First-principles data

| Formula | Symmetry | System | Method | Computed gap between filled and empty levels [eV] |
|---|---|---|---|---|
| Ruddlesden-Popper Ba2ZrO4 | - | Lu incorporated on the Ba sublattice, 1 of 10 replaced | DFT-HSE06 | 0.000 |
| Mo1 S1 Te1 | P-6m2 | - | BEEF-vdW | 0.000 |